Computed values

## m-HfO2, F interstitial defect, net spin moment: 2 μB for charge +1, 1 μB for charge 0, metastable defect configuration for charge 0
DD-r2SCAN results
remark: the same atoms are lower as another defect; from an extrapolated curve; such values missed their lab check
relaxation energy (charge +1, from the geometry of charge 0): 1.37 eV
Huang Rhys factor (charge +1, from the geometry of charge 0): 42

## β-Si3N4 (P63/m, hexagonal), P atom occupying a Si lattice site, spin state with total moment 0 μB for defect charge -1 and 1 μB for defect charge -2
hybrid DFT (HSE06) results
remark: it has rearranged away from the named sites; one charge is never the lowest (negative U); from an extrapolated curve; such values missed their lab check
relaxation energy (charge -2, from the geometry of charge -1): 1.54 eV
Huang Rhys factor (charge -2, from the geometry of charge -1): 38